Calculated properties

According to GFN1-xTB (tight binding), tetragonal ordered AlP0.6As0.4 in No. 119 has a K_0 of 69 GPa.
According to r2SCAN+D3(BJ), rhombohedral ordered Ta0.75Nb0.25Se2 in No. 166 has a ρ_calc of 7.810 g cm⁻³, an avg. NN distance r_NN of 2.590 angstrom, a cell parameter a of 6.966 angstrom, a cell length c of 19.24 angstrom, a mean interatomic distance between tantalum and its 6 nearest neighbouring atoms of 2.589 angstrom and a mean interatomic distance between niobium and its 6 nearest neighbouring atoms of 2.602 angstrom.